First-principles data

PtCoO₂ (platinum cobalt oxide) in #166 / optB88-vdW / average electron speed at the Fermi level: 5.860 10⁵ m/s
V2GeSn in P3m1 / DFT-r2SCAN / average electron speed at the Fermi level: 3.671 10⁵ m/s
Ag-Cu-Sn compound Ag₂CuSn in #156, under 10 GPa pressure / vdW-DF-C09 (remark: doubtful) / average electron speed at the Fermi level: 10.56 10⁵ m/s
AuSn3 in Fm-3m / PBE+D3(BJ) (remark: doubtful) / average electron speed at the Fermi level: 9.971 10⁵ m/s
Ce-Ga compound CeGa₂ in #191 / rSCAN / average electron speed at the Fermi level: 1.071 10⁵ m/s / highest spin magnetic moment among all atomic sites: 0.534 μB
HfMoN₂ (hafnium molybdenum nitride) in #187, lattice fixed to that of HfZrN₂ / DFT-r2SCAN (remark: doubtful) / average electron speed at the Fermi level: 3.168 10⁵ m/s
NiCu in P-6m2 / DFT-PBE / average electron speed at the Fermi level: 3.614 10⁵ m/s
Ti-In compound TiIn₂ in #139 / DFT-r2SCAN / average electron speed at the Fermi level: 4.091 10⁵ m/s
ZrTiGe₂ (zirconium titanium germanide) in #166 / rev-vdW-DF2 (remark: doubtful) / average electron speed at the Fermi level: 3.675 10⁵ m/s
Ca-In-Sn compound CaIn₂Sn in #123 / DFT-r2SCAN (remark: doubtful) / average electron speed at the Fermi level: 7.593 10⁵ m/s
CsCl-type LiAg in Pm-3m / PBE+SOC (remark: doubtful) / average electron speed at the Fermi level: 8.796 10⁵ m/s
Ga₂AsBi in #115 / PBEsol+D3(BJ) (remark: doubtful) / average electron speed at the Fermi level: 9.195 10⁵ m/s